Calculated properties

Q: What does r²SCAN+rVV10 give for butanethiol adsorbed on clean Ru(10-10) (surface cell area 0.92 nm²) (remark: r2SCAN+rVV10's magnetism here may be an artefact)?
A: The adsorption energy for molecular (undissociated) adsorption, negative if favourable is -2.30 eV.